When BaFeMo₂O₈ (C2/m) is calculated with r2SCAN+U, the effective valence band density of states (300 K) is 9e+20 cm^-3, the E(VB) − E(VB−1) in the spin channel of the valence-band maximum is 2.37 eV and the absolute energy difference between the majority- and minority-spin VBMs is 1.51 eV. When MnBPO₄(OH)₂ (P3₂21) is calculated with r2SCAN+U, the effective valence band density of states (300 K) is 8.7e+20 cm^-3, the E(VB) − E(VB−1) in the spin channel of the valence-band maximum is 0.00 eV and the absolute energy difference between the majority- and minority-spin VBMs is 0.14 eV. When Ba3SrIrO6 (R-3c) is calculated with DFT (r2SCAN), the effective valence band density of states (300 K) is 9.3e+19 cm^-3, the E(VB) − E(VB−1) in the spin channel of the valence-band maximum is 0.02 eV and the absolute energy difference between the majority- and minority-spin VBMs is 0.16 eV. When Gd2Mo3O12 (C2/c) is calculated with DFT (r2SCAN), the effective valence band density of states (300 K) is 1.1e+21 cm^-3, the E(VB) − E(VB−1) in the spin channel of the valence-band maximum is 0.00 eV and the absolute energy difference between the majority- and minority-spin VBMs is 0.02 eV. When PbIn₂UBr₈ (P1̄) is calculated with r2SCAN+U, the effective valence band density of states (300 K) is 6.9e+19 cm^-3, the E(VB) − E(VB−1) in the spin channel of the valence-band maximum is 0.24 eV and the absolute energy difference between the majority- and minority-spin VBMs is 0.03 eV. We ran DFT (r2SCAN) on KNaNpO3 (P21/m) and found that its effective valence band density of states (300 K) is 6.9e+20 cm^-3, its E(VB) − E(VB−1) in the spin channel of the valence-band maximum is 0.03 eV and its absolute energy difference between the majority- and minority-spin VBMs is 2.20 eV. We ran DFT (r2SCAN) on NaEuBO₃ (C2/m) and found that its effective valence band density of states (300 K) is 1.3e+21 cm^-3 and its E(VB) − E(VB−1) in the spin channel of the valence-band maximum is 0.00 eV. We ran r2SCAN+U on V₄O₃F₉ (P1) and found that its effective valence band density of states (300 K) is 3.5e+20 cm^-3, its E(VB) − E(VB−1) in the spin channel of the valence-band maximum is 0.08 eV and its absolute energy difference between the majority- and minority-spin VBMs is 0.09 eV. When AgZnNiF₆ (C2/c) is calculated with r2SCAN+U, the effective valence band density of states (300 K) is 2.6e+20 cm^-3, the E(VB) − E(VB−1) in the spin channel of the valence-band maximum is 0.00 eV and the absolute energy difference between the majority- and minority-spin VBMs is 0.18 eV. We ran r2SCAN+U on NiZr₄(PO₄)₆ (Pc) and found that its effective valence band density of states (300 K) is 1.4e+21 cm^-3, its E(VB) − E(VB−1) in the spin channel of the valence-band maximum is 0.00 eV and its absolute energy difference between the majority- and minority-spin VBMs is 0.00 eV. We ran r2SCAN+U+rVV10 on Fe(NO₃)₃·5H₂O (P1̄) and found that its effective valence band density of states (300 K) is 1.1e+21 cm^-3, its E(VB) − E(VB−1) in the spin channel of the valence-band maximum is 0.00 eV and its absolute energy difference between the majority- and minority-spin VBMs is 0.01 eV. We ran r2SCAN+rVV10 on Na2PuBr2Cl4 (C2/m) and found that its effective valence band density of states (300 K) is 5.9e+19 cm^-3, its E(VB) − E(VB−1) in the spin channel of the valence-band maximum is 0.07 eV and its absolute energy difference between the majority- and minority-spin VBMs is 0.29 eV. When BaVMo2O8 (P-3m1) is calculated with r2SCAN+U, the effective valence band density of states (300 K) is 1.7e+20 cm^-3 and the E(VB) − E(VB−1) in the spin channel of the valence-band maximum is 0.13 eV. We ran r2SCAN+U on MnScInF₆ (P312) and found that its effective valence band density of states (300 K) is 6.6e+19 cm^-3, its E(VB) − E(VB−1) in the spin channel of the valence-band maximum is 0.53 eV and its absolute energy difference between the majority- and minority-spin VBMs is 0.41 eV. When MnV₂SbO₈ (Cmmm) is calculated with r2SCAN+U, the effective valence band density of states (300 K) is 6e+19 cm^-3, the E(VB) − E(VB−1) in the spin channel of the valence-band maximum is 0.57 eV and the absolute energy difference between the majority- and minority-spin VBMs is 1.07 eV. We ran r2SCAN+rVV10 on GdI₂Br (C2/m) and found that its effective valence band density of states (300 K) is 3.9e+19 cm^-3 and its E(VB) − E(VB−1) in the spin channel of the valence-band maximum is 0.32 eV.